DFT results

formula & space group & case & functional & calculated bandgap energy [eV] & experiment \\
\hline
SnS & Pnma & (010) surface, 8.1 Å film & GGA-PBEsol & 1.1 & bulk SnS (Pnma): band gap = 1.08 eV (300 K, optical absorption) \\
PtSTe & - & isolated sheet & HSE06@PBE & 1.4 & - \\